At the hybrid DFT (HSE06) level, substitutional lithium (Li_C) in diamond (C) (net spin 3 μB at charge 0 and 2 μB at charge -1) (remark: the spin is unsure) shows a configuration-coordinate difference ΔQ between the q = 0 and q = -1 equilibrium geometries of 0.43 amu^½ Å and a largest atom displacement on changing charge state, 0/-1 of 0.07 Å.
At the hybrid DFT (HSE06) level, an aluminum–oxygen defect pair (Al_Ga–O_i) in InGaZnO4 (space group P2/m, monoclinic) (with its cations ordered, net spin 1 μB at charge +1 and 0 μB at charge 0) shows a configuration-coordinate difference ΔQ between the q = +1 and q = 0 equilibrium geometries of 3.03 amu^½ Å and a largest atom displacement on changing charge state, +1/0 of 0.14 Å.
According to hybrid DFT (HSE06), an O vacancy defect near the interface of an amorphous SiO2 film with a β-Ga2O3(010) substrate (5.8 Å into the amorphous SiO2 from interface 1, at a site bonded to 2 Si) (remark: one site in one model; includes a wider rearrangement of the stack; not converged with the cell's size; this method missed its lab check; includes rebonding) has a configuration-coordinate difference ΔQ between the +2 and 0 charge states of 24.6 amu^½ Å.
At the DD-r²SCAN level, a hafnium–vacancy defect pair (Hf_Ga–V_O) in beta-Ga2O3 (on the Ga site with 6 O neighbours at a mean 2.00 Å and the O site with 3 Ga neighbours at a mean 1.87 Å, net spin 1 μB at charge +2 and 0 μB at charge +1, in a metastable form at charge +2) (remark: one charge is never the lowest (negative U); the pair isn't bound at some charges) shows a configuration-coordinate difference ΔQ between the q = +2 and q = +1 equilibrium geometries of 3.96 amu^½ Å and a largest atom displacement on changing charge state, +2/+1 of 0.29 Å.
At the DFT (r2SCAN) level, a substitutional gold impurity at the silicon site (Au_Si) in 3C-SiC (net spin 3 μB at charge 0 and 2 μB at charge -1) (remark: the spin is unsure) shows a configuration-coordinate difference ΔQ between the q = 0 and q = -1 equilibrium geometries of 0.97 amu^½ Å and a largest atom displacement on changing charge state, 0/-1 of 0.05 Å.
According to DD-r²SCAN, a calcium–vacancy defect pair (Ca_Al–V_N) in wurtzite AlN (net spin 0 μB at charge +2 and 1 μB at charge +1) has a configuration-coordinate difference ΔQ between the q = +2 and q = +1 equilibrium geometries of 2.60 amu^½ Å and a largest atom displacement on changing charge state, +2/+1 of 0.30 Å.
According to HISS, a vacancy–hydrogen defect pair (V_N–H_i) in β-Si3N4 (space group P63/m, hexagonal) (on the N site with 3 Si neighbours at a mean 1.74 Å, net spin 1 μB at charge -1 and 0 μB at charge -2, in a metastable form at charge -2) (remark: one charge is never the lowest (negative U)) has a configuration-coordinate difference ΔQ between the q = -1 and q = -2 equilibrium geometries of 1.73 amu^½ Å and a largest atom displacement on changing charge state, -1/-2 of 0.18 Å.
At the hybrid DFT (HSE06) level, Ga_Si near the interface of the Si3N4-capped polar faces of GaN (4.0 Å into the amorphous Si3N4 from interface 1, the Ga face, (0001), of GaN against Si3N4, at a site bonded to 4 N) (remark: one site in one model; its rebonding leaves an atom further out short of a bond; involves a charge at which the stack's own anions bond to each other; this method missed its lab check; includes rebonding) shows a configuration-coordinate difference ΔQ between the +1 and -1 charge states of 10.7 amu^½ Å.
According to HISS, a substitutional magnesium impurity at the hafnium site (Mg_Hf) in polar orthorhombic HfO2 (space group Pca21, orthorhombic) (net spin 1 μB at charge +1 and 0 μB at charge 0, in a metastable form at charge 0) (remark: the same atoms are lower as another defect) has a configuration-coordinate difference ΔQ between the q = +1 and q = 0 equilibrium geometries of 3.24 amu^½ Å and a largest atom displacement on changing charge state, +1/0 of 0.18 Å.
At the DFT (r2SCAN) level, a carbon interstitial defect (C_i) in m-ZrO2 (net spin 0 μB at charge +2 and 1 μB at charge +1) (remark: one charge is never the lowest (negative U)) shows a configuration-coordinate difference ΔQ between the q = +2 and q = +1 equilibrium geometries of 2.16 amu^½ Å and a largest atom displacement on changing charge state, +2/+1 of 0.17 Å.
According to hybrid DFT (HSE06), interstitial H near the Al2SiO5/GaN(0001) interface (2.5 Å into the amorphous Al2SiO5 from interface 1, the Ga face, (0001), of GaN against Al2SiO5, bonded to 1 O at charge +1, bonded to 1 Al + 1 Si at charge -1) (remark: one site in one model; one charge is only metastable; this method missed its lab check; includes rebonding) has a configuration-coordinate difference ΔQ between the +1 and 0 charge states of 4.2 amu^½ Å.
According to hybrid DFT (HSE06), an aluminum–vacancy defect pair (Al_Si–V_O) in alpha-quartz SiO2 (space group P3221, trigonal) (net spin 0 μB at charge +1 and 1 μB at charge 0, in a metastable form at charge +1) (remark: it has rearranged away from the named sites; one charge is never the lowest (negative U)) has a configuration-coordinate difference ΔQ between the q = +1 and q = 0 equilibrium geometries of 9.30 amu^½ Å and a largest atom displacement on changing charge state, +1/0 of 1.18 Å.
According to DD-r²SCAN, a substitutional iron impurity at the titanium site (Fe_Ti) in anatase (TiO2) (net spin 4 μB at charge 0 and 5 μB at charge -1) has a configuration-coordinate difference ΔQ between the q = 0 and q = -1 equilibrium geometries of 2.09 amu^½ Å and a largest atom displacement on changing charge state, 0/-1 of 0.21 Å.
According to hybrid DFT (HSE06), substitutional Ga on an Hf site near the amorphous HfO2/amorphous InGaZn4O7 interface (2.1 Å into the amorphous HfO2 from interface 2, at a site bonded to 8 O) (remark: one site in one model; involves a charge at which the stack's own anions bond to each other; this method missed its lab check; includes rebonding) has a configuration-coordinate difference ΔQ between the +1 and -1 charge states of 16.7 amu^½ Å.
According to DD-r²SCAN, a substitutional carbon impurity at the oxygen site (C_O) in alpha-Al2O3 (net spin 2 μB at charge 0 and 1 μB at charge -1) has a configuration-coordinate difference ΔQ between the q = 0 and q = -1 equilibrium geometries of 1.53 amu^½ Å and a largest atom displacement on changing charge state, 0/-1 of 0.11 Å.
According to DD-r²SCAN, Sn on Mg's site in MgO (space group Fm-3m) (net spin 1 μB at charge +1 and 0 μB at charge 0) (remark: one charge is never the lowest (negative U)) has a configuration-coordinate difference ΔQ between the q = +1 and q = 0 equilibrium geometries of 1.28 amu^½ Å and a largest atom displacement on changing charge state, +1/0 of 0.12 Å.